A Zn atom (bonded to 4 O; 3.23 Å from the defect) at an O vacancy holding one H (charge -1; as H on metal; the missing O was bonded to 2 In and 1 Zn; nearest metals In at 1.7 Å, Zn at 1.8 Å, In at 2.6 Å, Zn at 2.8 Å and In at 3.0 Å) in amorphous indium zinc oxide with an atomic In:Zn ratio of 1:5 was studied in DFT (r2SCAN) (remark: not checked against measurements; a learned potential made the glass; it may ionize in a larger cell; metals trap two of the electrons, and in HSE06 such forms are almost never as stable as charge +1; without the cell's charged background, about 0.2 eV higher per unit of positive charge; with the core hole its sign may differ), where its initial-state contribution to the Zn 1s binding energy shift from the average over Zn atoms in the defect-free film equals -0.51 eV and its defect-induced initial-state shift in the Zn 1s binding energy of the same atom equals -0.10 eV.
Within DFT (r2SCAN), a Zn atom (bonded to 4 O; 2.09 Å from the defect) at an O vacancy (charge 0; the missing O was bonded to 1 In, 1 Ga and 1 Zn; nearest metals Zn at 2.1 Å, In at 2.3 Å, Ga at 2.5 Å, Ga at 2.6 Å and Zn at 3.2 Å) in a-In–Ga–Zn–O with cation ratio In:Ga:Zn = 3:2:1 (remark: not checked against measurements; a learned potential made the glass; with the core hole its sign may differ) is found to have an initial-state contribution to the Zn 1s binding energy shift from the average over Zn atoms in the defect-free film of 0.07 eV and a defect-induced initial-state shift in the Zn 1s binding energy of the same atom of 0.32 eV.